Simulation summary

orthorhombic Ca₃Ga₄O₉(1 1 0) in Cmm2, No. 35, terminated by a half-occupied layer of O, with Ga beneath
functional: DFT-r2SCAN
energy of occupied surface states above the valence band maximum: 0.88 eV
mean tensile surface stress (τ11 + τ22)/2: -0.5 N/m

monoclinic BaF₄(1 0 1) in P2₁/m, No. 11, terminated by 0.5 F (out of 2 F), with 1.5 F (out of 2 F) and Ba beneath, from the bulk band edges
functional: DFT-HSE06
electron affinity: 5.76 eV

monoclinic Al₂Si₂O₇ in C2/c, No. 15, Hᵢ
functional: DFT-HSE06
charge-state transition level (+/−) referenced to the VBM: 5.03 eV
charge-state transition level (+/−) under the CBM: 2.16 eV

Dy2O3 in P-3m1, O vacancy, site 1a at 0 0 0
functional: r2SCAN with HSE06 band edges
remark: further charges may be stable; 4f levels left out
charge-state transition level (2+/0) referenced to the VBM: 4.17 eV
charge-state transition level (2+/0) under the CBM: 1.58 eV

monoclinic SiAs, Sn_As, 4i, frac. coords. 0.04 0 0.32, growth conditions minimizing the defect's E_form
functional: r2SCAN+rVV10 with HSE06 band edges
defect formation energy at mid-gap: 0.89 eV

orthorhombic Ca₃Ti₂O₇ in Cmc2₁, No. 36, excess electron self-trapped as a small polaron
functional: DFT-r2SCAN
polaron self-trapping energy: 0.05 eV
depth of the level below the bottom of the conduction band: 0.73 eV
lattice deformation energy: 0.68 eV

CaHf2Rh3 in P4/mmm, (100) surface, ending in half a plane of CaHf2 over 3 Rh
functional: DFT-r2SCAN
electron work function: 2.72 eV

majindeite (Mg₂Mo₃O₈), Cr_Mg, Wyck. 2b, frac. coords. 1/3 2/3 0
functional: r2SCAN with HSE06 band edges
remark: further charges may be stable
luminescence band width at 300 K for capture of an electron by the defect with charge +2: 0.41 eV

trigonal SrMg₂As₂(0001) in P-3m1, No. 164, Mg-terminated, with As beneath, from the bulk band edges
functional: DFT-HSE06
electron affinity: 2.16 eV

BaCaAu2In2 in P-3m1, (10-10) surface, ending in half a plane of BaCa over AuIn
functional: DFT-r2SCAN
mean tensile surface stress (τ11 + τ22)/2: 0.2 N/m

CaAl2Si2-type BaCd₂As₂, La_Ba
functional: DFT-HSE06
charge-state transition level (+/0) referenced to the VBM: 0.98 eV
donor ionization energy (+/0): 0.00 eV

trigonal Fe₂ScF₉(10-10) in P-3m1, No. 164, terminated by a half-occupied layer of F, with FeF, 2 F and ScF beneath, from the bulk band edges
functional: DFT-HSE06
electron affinity: 6.09 eV

tetragonal ZnCN₂ in I-42d, No. 122, Er_Zn
functional: r2SCAN with HSE06 band edges
remark: 4f levels left out
charge-state transition level (+/−) referenced to the VBM: 3.54 eV
charge-state transition level (+/−) under the CBM: 1.36 eV

orthorhombic Ca₅Ga₂Sb₆(0 1 0) in Pbam, No. 55, Sb-terminated, with Ga beneath, from the bulk band edges
functional: DFT-HSE06
electron affinity: 3.31 eV

tetragonal Y₂NiIr₄Si₃(0 0 1) in P-4m2, No. 115, Si-terminated, with 2 Ir beneath
functional: DFT-r2SCAN
electron work function: 4.97 eV

monoclinic YO(OH), (1 0 -1)-oriented surface, H-terminated, with O beneath, from the bulk band edges
functional: DFT-r2SCAN
electron affinity: 0.96 eV

rhombohedral Sb₈Te₉ in R-3m, No. 166
functional: r2SCAN+rVV10
computed VBM–CBM gap: 0.00 eV

tetragonal SnO, N_O–V_O
functional: DFT-HSE06
charge-state transition level (+/−) referenced to the VBM: 0.51 eV
charge-state transition level (+/−) under the CBM: 0.11 eV

CaB3O5(OH) in Pna21, (010) surface, ending in OH over O, from the bulk band edges
functional: DFT-HSE06
electron affinity: 0.66 eV

monoclinic Cu₃POSe₃ in Cm, No. 8, Mg_Cu, 4b site (0.17, 0.28, 0.59), under growth conditions most favorable to the defect
functional: r2SCAN with HSE06 band edges
formation energy E_f of the defect with charge +1 for a Fermi level at the top of the valence band: 3.26 eV
formation energy E_f of the defect with charge -1 for a Fermi level at the top of the valence band: 4.93 eV

Sr2ScGaS5 in Cmc21, N on S's site, site 4a at 0 0.05 0.64, in the growth that favours it most
functional: r2SCAN with HSE06 band edges
defect formation energy at mid-gap: 2.17 eV

tetragonal CmSi₂(1 0 1) in I4₁/amd, No. 141, Cm-terminated, with Si beneath
functional: DFT-r2SCAN
outer atoms move out from slab middle (Cm): -0.35 Å

tetragonal ordered AlSb₀.₅As₀.₅ in P-4m2, No. 115, hole self-trapping
functional: r2SCAN+rVV10
remark: no self-trapped carrier was found
polaron self-trapping energy: 0.00 eV

monoclinic CuNbO₃ in P2₁/c, No. 14, Nbᵢ
functional: DFT-HSE06
charge-state transition level (5+/3+) referenced to the VBM: 1.31 eV
charge-state transition level (5+/3+) under the CBM: 0.51 eV
charge-state transition level (3+/+) referenced to the VBM: 1.54 eV
charge-state transition level (3+/+) under the CBM: 0.28 eV